DFT results

Task: estimate the r²SCAN result for PdTe2 in Pnnm.
Answer: mean surface energy of the equilibrium shape 0.27 J/m², share of the equilibrium shape on its main form of face 29 %, flatness of the equilibrium shape 1.22, elongation of the equilibrium shape 1.2, sphericity of the equilibrium shape 0.89 and formation energy of a 5 nm particle -0.221 eV per atom

Q: What does r²SCAN+rVV10 give for Mg2HgZnTe4 in I-42m (face: (0 0 1))?
A: The mean surface energy of the equilibrium shape is 0.39 J/m², the share of the equilibrium shape on its main form of face is 50 %, the flatness of the equilibrium shape is 1.17, the elongation of the equilibrium shape is 1, the sphericity of the equilibrium shape is 0.91 and the formation energy of a 5 nm particle is -0.570 eV per atom.

Q: What does r²SCAN+rVV10 give for YBiS3 in P2_13 (remark: with most of the surface rearranged)?
A: The mean surface energy of the equilibrium shape is 0.67 J/m², the share of the equilibrium shape on its main form of face is 44 %, the flatness of the equilibrium shape is 1, the elongation of the equilibrium shape is 1, the sphericity of the equilibrium shape is 0.96 and the formation energy of a 5 nm particle is -1.231 eV per atom.

Task: estimate the r²SCAN+rVV10 result for Ba4Se3 in R-3m.
Answer: mean surface energy of the equilibrium shape 0.40 J/m², flatness of the equilibrium shape 1.19, elongation of the equilibrium shape 1 and formation energy of a 5 nm particle -1.871 eV per atom

Task: estimate the r²SCAN result for CsTi24O6N21 in P-31m.
Answer: mean surface energy of the equilibrium shape 0.68 J/m², share of the equilibrium shape on its main form of face 72 %, flatness of the equilibrium shape 4.9, elongation of the equilibrium shape 1, sphericity of the equilibrium shape 0.60 and formation energy of a 5 nm particle -2.071 eV per atom

Task: estimate the r²SCAN result for Hf5Ta2TlPbB10 in P3m1.
Answer: mean surface energy of the equilibrium shape 0.73 J/m², share of the equilibrium shape on its main form of face 81 % and elongation of the equilibrium shape 1

Task: estimate the r²SCAN result for Sc5B4N2H2 in R-3m.
Answer: mean surface energy of the equilibrium shape 1.11 J/m², share of the equilibrium shape on its main form of face 59 %, flatness of the equilibrium shape 3.48, elongation of the equilibrium shape 1, sphericity of the equilibrium shape 0.70 and formation energy of a 5 nm particle -1.119 eV per atom

Q: What does r²SCAN+U give for 2H delafossite YCuO2?
A: The mean surface energy of the equilibrium shape is 1.05 J/m², the share of the equilibrium shape on its main form of face is 58 %, the flatness of the equilibrium shape is 1, the elongation of the equilibrium shape is 1.58, the sphericity of the equilibrium shape is 0.91 and the formation energy of a 5 nm particle is -2.543 eV per atom.

Task: estimate the r²SCAN result for CsIr2Ge2 in I4/mmm.
Answer: mean surface energy of the equilibrium shape 0.64 J/m², share of the equilibrium shape on its main form of face 55 %, flatness of the equilibrium shape 2.77, elongation of the equilibrium shape 1, sphericity of the equilibrium shape 0.79 and formation energy of a 5 nm particle -0.163 eV per atom

Q: What does r²SCAN+rVV10 give for NaLi2Co4Ga5 in P4/nmm?
A: The mean surface energy of the equilibrium shape is 0.53 J/m², the share of the equilibrium shape on its main form of face is 67 %, the flatness of the equilibrium shape is 4.04, the elongation of the equilibrium shape is 1 and the formation energy of a 5 nm particle is -0.074 eV per atom.

Task: estimate the r²SCAN+rVV10 result for ordered Hg0.8Cd0.2Te in P2_1.
Answer: mean surface energy of the equilibrium shape 0.16 J/m², share of the equilibrium shape on its main form of face 51 %, flatness of the equilibrium shape 1.53 and formation energy of a 5 nm particle -0.129 eV per atom

Q: What does r²SCAN give for Sr3NiNb2O9 in P-3c1 (face: (1 0 4))?
A: The mean surface energy of the equilibrium shape is 1.20 J/m², the share of the equilibrium shape on its main form of face is 39 %, the flatness of the equilibrium shape is 1.18, the elongation of the equilibrium shape is 1, the sphericity of the equilibrium shape is 0.96 and the formation energy of a 5 nm particle is -2.848 eV per atom.

Task: estimate the r²SCAN result for KSc2W6Si6N18 in C2/m.
Answer: mean surface energy of the equilibrium shape 0.31 J/m² and share of the equilibrium shape on its main form of face 91 %

Task: estimate the r²SCAN result for NaB4N4H in P2_1/c.
Answer: mean surface energy of the equilibrium shape 0.34 J/m², share of the equilibrium shape on its main form of face 36 %, flatness of the equilibrium shape 2.09, elongation of the equilibrium shape 7.37, sphericity of the equilibrium shape 0.51 and formation energy of a 5 nm particle -1.019 eV per atom

Q: What does r²SCAN+rVV10 give for TlGaSiSe4 in I222?
A: The mean surface energy of the equilibrium shape is 0.29 J/m², the share of the equilibrium shape on its main form of face is 24 %, the flatness of the equilibrium shape is 1.05, the elongation of the equilibrium shape is 2.98, the sphericity of the equilibrium shape is 0.81 and the formation energy of a 5 nm particle is -0.542 eV per atom.

Q: What does r²SCAN+rVV10 give for K2LaSb4O12Cl in R-3?
A: The mean surface energy of the equilibrium shape is 0.57 J/m², the share of the equilibrium shape on its main form of face is 55 %, the flatness of the equilibrium shape is 3.4, the elongation of the equilibrium shape is 1, the sphericity of the equilibrium shape is 0.74 and the formation energy of a 5 nm particle is -1.937 eV per atom.

Q: What does r²SCAN give for SrCe6O12 in R-3?
A: The mean surface energy of the equilibrium shape is 0.78 J/m², the share of the equilibrium shape on its main form of face is 64 %, the flatness of the equilibrium shape is 1, the elongation of the equilibrium shape is 1.01, the sphericity of the equilibrium shape is 0.88 and the formation energy of a 5 nm particle is -3.534 eV per atom.

Task: estimate the r²SCAN result for Li13Pd10H13 in Pmmm.
Answer: mean surface energy of the equilibrium shape 0.41 J/m², share of the equilibrium shape on its main form of face 58 %, flatness of the equilibrium shape 2.84, elongation of the equilibrium shape 1.04, sphericity of the equilibrium shape 0.72 and formation energy of a 5 nm particle -0.351 eV per atom

Task: estimate the r²SCAN result for Ba4Ta6O19 in I23 (remark: with most of the surface rearranged).
Answer: mean surface energy of the equilibrium shape 0.97 J/m², flatness of the equilibrium shape 1, elongation of the equilibrium shape 1, sphericity of the equilibrium shape 0.97 and formation energy of a 5 nm particle -3.139 eV per atom

Q: What does r²SCAN+rVV10 give for CaGeSi in R-3m?
A: The mean surface energy of the equilibrium shape is 0.97 J/m², the share of the equilibrium shape on its main form of face is 47 %, the flatness of the equilibrium shape is 1, the elongation of the equilibrium shape is 1.12, the sphericity of the equilibrium shape is 0.92 and the formation energy of a 5 nm particle is -0.319 eV per atom.

Q: What does r²SCAN give for SrB2O2S2 in Pbcn?
A: The mean surface energy of the equilibrium shape is 0.26 J/m², the share of the equilibrium shape on its main form of face is 49 %, the flatness of the equilibrium shape is 1.09, the elongation of the equilibrium shape is 2.37, the sphericity of the equilibrium shape is 0.77 and the formation energy of a 5 nm particle is -1.962 eV per atom.

Q: What does r²SCAN+rVV10 give for Cs9Sc20S32 in P-3m1?
A: The mean surface energy of the equilibrium shape is 0.32 J/m², the share of the equilibrium shape on its main form of face is 57 %, the flatness of the equilibrium shape is 3.23, the elongation of the equilibrium shape is 1, the sphericity of the equilibrium shape is 0.70 and the formation energy of a 5 nm particle is -1.982 eV per atom.

Q: What does r²SCAN give for CsSrRu3IrAs4 in Pmm2?
A: The mean surface energy of the equilibrium shape is 0.67 J/m², the share of the equilibrium shape on its main form of face is 59 %, the flatness of the equilibrium shape is 3.25, the elongation of the equilibrium shape is 1.01, the sphericity of the equilibrium shape is 0.75 and the formation energy of a 5 nm particle is -0.506 eV per atom.

Task: estimate the PBEsol result for Y17Zr20N40 in R-3m.
Answer: mean surface energy of the equilibrium shape 1.03 J/m², share of the equilibrium shape on its main form of face 56 %, flatness of the equilibrium shape 2.36, elongation of the equilibrium shape 1, sphericity of the equilibrium shape 0.75 and formation energy of a 5 nm particle -1.682 eV per atom

Q: What does r²SCAN give for La2NiSi in P2_1/m?
A: The mean surface energy of the equilibrium shape is 0.91 J/m², the share of the equilibrium shape on its main form of face is 20 %, the flatness of the equilibrium shape is 1.01, the elongation of the equilibrium shape is 1.3, the sphericity of the equilibrium shape is 0.93 and the formation energy of a 5 nm particle is -0.406 eV per atom.

Q: What does r²SCAN+rVV10 give for monoclinic TlS in C2/c?
A: The mean surface energy of the equilibrium shape is 0.38 J/m², the share of the equilibrium shape on its main form of face is 26 %, the flatness of the equilibrium shape is 1.47, the elongation of the equilibrium shape is 1.01, the sphericity of the equilibrium shape is 0.92 and the formation energy of a 5 nm particle is -0.234 eV per atom.

Q: What does r²SCAN give for NaHf2Al3C3Sb2 in P6_3/mmc?
A: The mean surface energy of the equilibrium shape is 0.75 J/m², the share of the equilibrium shape on its main form of face is 50 %, the flatness of the equilibrium shape is 1.99, the elongation of the equilibrium shape is 1 and the formation energy of a 5 nm particle is -0.273 eV per atom.

Q: What does r²SCAN give for CaIrO3 in P2_1/c?
A: The mean surface energy of the equilibrium shape is 1.14 J/m², the share of the equilibrium shape on its main form of face is 39 %, the flatness of the equilibrium shape is 1.37, the elongation of the equilibrium shape is 1.01 and the formation energy of a 5 nm particle is -1.661 eV per atom.

Task: estimate the r²SCAN result for Ta8C7 in Fm-3m.
Answer: mean surface energy of the equilibrium shape 1.80 J/m², flatness of the equilibrium shape 1, elongation of the equilibrium shape 1 and formation energy of a 5 nm particle -0.475 eV per atom

Task: estimate the r²SCAN result for WB6O12 in R-3 (remark: with most of the surface rearranged).
Answer: mean surface energy of the equilibrium shape 0.45 J/m², share of the equilibrium shape on its main form of face 62 %, flatness of the equilibrium shape 1.15, elongation of the equilibrium shape 1, sphericity of the equilibrium shape 0.90 and formation energy of a 5 nm particle -2.405 eV per atom

Q: What does r²SCAN+rVV10 give for LaInBi in P4/nmm?
A: The mean surface energy of the equilibrium shape is 0.57 J/m², the share of the equilibrium shape on its main form of face is 48 %, the flatness of the equilibrium shape is 1.39, the elongation of the equilibrium shape is 1, the sphericity of the equilibrium shape is 0.85 and the formation energy of a 5 nm particle is -0.665 eV per atom.

Q: What does PBEsol give for ZnTeO4 in P4/m?
A: The mean surface energy of the equilibrium shape is 0.28 J/m², the share of the equilibrium shape on its main form of face is 86 %, the flatness of the equilibrium shape is 1, the elongation of the equilibrium shape is 4.58 and the formation energy of a 5 nm particle is -1.057 eV per atom.